- WMo15 in Pm-3m, No. 221: EAM (force field) compression modulus 270 GPa
- Rb3NiH6 in Fm-3m: r2SCAN compression modulus 21 GPa
- Hg3Zn4S5Se2 in R3m, No. 160: MACE-MPA-0 (machine-learned potential) compression modulus 53 GPa
- Cs3SeO4F in I4/mcm, No. 140: r2SCAN compression modulus 26 GPa
- MoRu4Ge3 in I4/mmm, No. 139: PET-OMat-S (machine-learned potential) compression modulus 211 GPa
- BaLa2Pt in R-3m, No. 166: HSE06 compression modulus 16 GPa
- Li4FeN2 in Immm: PET-OMat-S (machine-learned potential) compression modulus 47 GPa
- ZrPd5Ga in P4/mmm: HSE06 compression modulus 163 GPa
- Na2LiNiH6 in Fm-3m, No. 225: r2SCAN compression modulus 41 GPa
- BeZnPb2As4 in Ama2: PET-MAD-S 1.6 (machine-learned potential) compression modulus 56 GPa
- FeCo4Ga3 in Pmmm, No. 47: MACE-MPA-0 (machine-learned potential) compression modulus 182 GPa
- CaLi in Pm-3m, No. 221: r2SCAN compression modulus 16 GPa